Calculated properties

When the (010) surface plane of spurrite (Ca$_5$Si$_2$O$_8$(CO$_3$)) (terminated by half a plane of Ca$_4$O$_2$ over CaO$_2$, CaO$_4$, O$_2$C, SiO, Ca$_2$Si$_2$O$_2$, SiO, O$_2$C, CaO$_4$, CaO$_2$, Ca$_4$O$_2$ and CaO$_2$, from the bulk band edges) is calculated with r2SCAN, the E$_{vac}$ − E$_{VBM}$ is 5.1 eV.